DFT results

| Formula | Space group | Method | Remark | Fe₂Pt₂PdNi₃–Fe₂Pt₂PdMn₃ mixing energy (C2/m endmembers as reference) [meV per atom] |
|---|---|---|---|---|
| Fe₂Pt₂PdMn₂Ni | C2/m, #12 | HSE06 | doubtful: it includes the strain energy of another functional's geometry | -51.79 |